Computed values

| compound | space group | case | functional | remark | conduction band minimum below the vacuum level [eV] |
|---|---|---|---|---|---|
| monoclinic ordered In0.25Ga0.25Al0.5Sb (010) surface | Cm | 6.6-Å-thick slab | DFT-r2SCAN | - | 4.67 |
| thorite (thorium silicate) | - | (100) slab, 10.7-Å-thick slab | r2SCAN+D4 | - | 2.20 |
| In2TeSe | R3m | sheet, 1 layer | PBE+D3(BJ) | doubtful | 4.14 |
| SnGeN2 | Ima2 | (010) surface, 11.5 Å film | optB88-vdW | - | 3.89 |